DFT results

When the Ca2 Ge3 O8 (110) surface (C2/m, monoclinic) (15.4 Å slab) is calculated with r²SCAN+D3(BJ)-ATM, the surface energy is 1.12 J/m².
When a neutral selenium antisite on the tellurium site (Se(Te)) (site 1 of 4) in Hf3 Se6 Te4 Zr2 (P3m1, trigonal) (45-atom supercell, elemental reference states) is calculated with r²SCAN+D3(BJ)+SOC (remark: doubtful: it includes the strain energy of another functional's geometry), the formation energy is -0.88 eV.
We ran r²SCAN+D3(BJ)-ATM+SOC on the Cu2 Pt1 (10-10) surface (P-3m1, trigonal) (4.6 Å slab) and found that its theoretical band gap is 0.00 eV.
We ran SevenNet-0 (machine-learned potential) on Ba2 Ca1 O6 Ru1 (Fm-3m, cubic) (remark: not the ground state) and found that its bulk modulus is 101 GPa.
When At2 Br1 (C2, monoclinic) is calculated with rVV10, the theoretical band gap is 0.70 eV.
We ran BLYP on Ge3 Pt5 Si2 Ti5 (R3m, rhombohedral) (remark: doubtful: it includes the strain energy of another functional's geometry) and found that its formation energy is -0.84 eV per atom.
We ran EAM (force field) on Co1 Cu4 Ni1 Pt1 (C2/c, monoclinic) and found that its transverse speed of sound in a polycrystal is 2.314 km/s and its elastic Debye temperature is 342.0 K.
We ran r2SCAN on the Hf1 N4 Ti1 V2 (11-20) surface (R3m, rhombohedral) (7.5 Å slab) and found that its theoretical band gap is 0.00 eV.
When Al substituting for Zn (site 4 of 4) in Cd3Zn4O7 (Cm) (1 in 8) is calculated with r2SCAN, the theoretical widest gap near the Fermi level is 0.549 eV and the theoretical gap between filled and empty levels is 0.000 eV.
We ran PET-OMAD-S (machine-learned potential) on TaAu5 (Amm2) and found that its bulk modulus is 180 GPa.
We ran r2SCAN on In1 Mn1 Sc1 Se3 (Cmcm, orthorhombic) (remark: not the ground state) and found that its density of states within about 0.4 eV of the Fermi level is 0.147 states/eV per atom, its spin polarisation near the Fermi level is -55.76 % and its largest spin moment on one atom is 4.162 μB.
We ran HSEsol on a slab cut parallel to the (11-20) plane of Cu1 Sr1 (thickness ≈ 8 Å, Ag substituted for the outermost Cu) (remark: doubtful: this k-mesh is coarse for a metal) and found that its work function is 3.00 eV.